Formula & Space group & Theory & Result \\
\hline
CaMg$_{4}$Pd$_{2}$ & P4$_{2}$/mnm & r²SCAN & mean Bader charge (Ca) 1.41 e; mean Bader charge (Mg) 1.33 e; mean Bader charge (Pd) -3.36 e \\
LaAu$_{3}$Ga$_{2}$ & C2/m & r²SCAN & mean Bader charge (La) 1.68 e; mean Bader charge (Au) -0.81 e; mean Bader charge (Ga) 0.38 e \\
Ca$_{2}$PtZn & Amm2 & r²SCAN & mean Bader charge (Ca) 1.35 e; mean Bader charge (Pt) -1.94 e; mean Bader charge (Zn) -0.76 e \\
Sc$_{6}$CO$_{5}$ & C2/m & r²SCAN & mean Bader charge (Sc) 1.69 e; mean Bader charge (C) -2.35 e; mean Bader charge (O) -1.56 e \\